First-principles data

* tetragonal YPtSe (P4/nmm): r²SCAN+rVV10 formation energy -1.57 eV per atom